How well do first-principles methods describe NbCo2Sn (Fm-3m)?

Lattice constant a: calculated: r2SCAN meta-GGA 6.16 Å | experiment: 6.152 Å (cubic Heusler); 6.146 Å (AlCu2Mn type, powder); 6.153 Å (298 K)